Simulation summary

compound, space group, system, functional, remark, result
Ga₃Lu₅O, "Fmmm, #69", "neutral Ga monovacancy (14-fold site), 36-atom cell, chemical potentials of the pure elements", r²SCAN+rVV10, -, defect formation energy 3.84 eV
ordered HfAs₀.₅P₀.₅(11-20) slab, "P6₃/mmc, #194", t_film = 5.5 Å, r2SCAN, doubtful: it includes the strain energy of another functional's geometry, surface energy σ 1.79 J/m²
In₃MgLa₂Sr₂, "R3m, #160", -, HSE06, -, computed electronic band gap 0.00 eV
Al₂Co₃Hf, "P-3m1, #164", "neutral Hf antisite on the Al site (next to 3 Al, 8 Co and 3 Hf), 36 atoms/cell", r²SCAN+rVV10, -, DOS within ~0.4 eV of E_F 0.402 states/eV per atom; spin polarisation in the vicinity of the Fermi level 46.92 %; total spin moment m_s of the cell 7.299 Bohr magnetons; largest on-site spin moment 0.906 Bohr magnetons
WTaN₂, "Cmc2₁, #36", "Hf incorporated on the Ta sublattice, 1 out of 8", optB88-vdW, -, DOS within ~0.4 eV of E_F 0.384 states/eV per atom
InCu₂BSe₄, "I-4, #82", "Cl incorporated on the Se sublattice, 1 out of 20", r2SCAN, -, computed largest eigenvalue gap in the neighborhood of the Fermi level 0.452 eV; computed highest occupied to lowest unoccupied eigenvalue gap 0.000 eV
PtSrO₃(11-20) slab, "R-3, #148", t_film = 5.5 Å, r2SCAN, -, mean NN distance 2.002 Å; film thickness t from the outermost nuclear positions 5.188 Å; minimum interatomic distance 1.829 Å
ordered Hf₀.₇₅Zr₀.₂₅S₁.₂₅Te₀.₇₅, "Pm, #6", "neutral Te monovacancy (next to 1 Hf and 2 Zr), 24-atom cell, chemical potentials of the pure elements", BEEF-vdW, doubtful: it includes the strain energy of another functional's geometry, defect formation energy 2.44 eV
NiIr₄W₅, "P4/mmm, #123", -, PBEsol, -, DOS within ~0.2 eV of E_F 0.556 states/eV per atom
AgAuMn(110) slab, "I4mm, #107", t_film = 4.7 Å, HSEsol, -, work function 4.36 eV
HgZn2Se2Te, P3m1, "(11-20) surface, 6.3 Å film", HISS, -, computed electronic band gap 2.45 eV
W₃NbS₃Se₅, "Cm, #8", "neutral W monovacancy (site 1 of 3), 24 atoms/cell", HSE03, "doubtful: the cell, or its vacuum, may be too small for this result", DOS within ~0.4 eV of E_F 0.290 states/eV per atom
Cd₂RaP₂(100) slab, "I4/mmm, #139", t_film = 8.5 Å, mTASK, -, ionization potential 3.24 eV
In₄Cu₂Au, -, "(100)-oriented film, approximately 11 Å thick, indexed in the ordered unit cell, with Ag on the outermost In sites", PBEsol, -, work function 4.18 eV
ZnNiY₂(110) slab, "Fm-3m, #225", t_film = 12.1 Å, r2SCAN, -, work function 3.34 eV
Cu₉Hf₂Sc, "C2/m, #12", "Ag incorporated on the Cu sublattice (site 3 of 3), 1 out of 27", HSE06, doubtful: it includes the strain energy of another functional's geometry, ΔE_sub 0.51 eV
NaSrRhF6, P312, "neutral O interstitial, 27-atom cell, from the pure elements", vdW-DF-C09, doubtful: it includes the strain energy of another functional's geometry, defect formation energy 0.72 eV
La2Sc2BiSb, I4mm, -, SevenNet-0 (machine-learned potential), -, shear modulus (VRH average) 14.71 GPa; aggregate Young's modulus Y (VRH) 40.61 GPa; second-order elastic constant C11 68.17 GPa; second-order elastic constant C12 53.67 GPa; second-order elastic constant C13 46.82 GPa; second-order elastic constant C33 78.71 GPa
Pd₈Fe(110) slab, "I4/mmm, #139", t_film = 11.6 Å, r2SCAN, -, work function 4.90 eV
Ta₂Sr₃O₇, "I4/mmm, #139", "Bi incorporated on the Ta sublattice, 1 out of 4", PBEsol, -, DOS within ~0.4 eV of E_F 0.287 states/eV per atom
AgYOSe, "R-3m, #166", -, SevenNet-l3i5 (machine-learned potential), -, bulk modulus B 83 GPa
Cr₃TiC₂Si₂, "P3m1, #156", "N incorporated on the C sublattice (next to 3 Cr and 3 Ti), 1 out of 8", OFR2, doubtful, DOS within ~0.4 eV of E_F 0.674 states/eV per atom; spin polarisation in the vicinity of the Fermi level -2.25 %; total spin moment m_s of the cell 5.052 Bohr magnetons; largest on-site spin moment 1.217 Bohr magnetons
InAuZr(10-10) slab, "P-62m, #189", t_film = 6.2 Å, HSE06, -, computed electronic band gap 0.00 eV
ordered In₂.₅Al₀.₅N₂As, "P3m1, #156", -, r²SCAN+D4, -, DOS within ~0.4 eV of E_F 0.137 states/eV per atom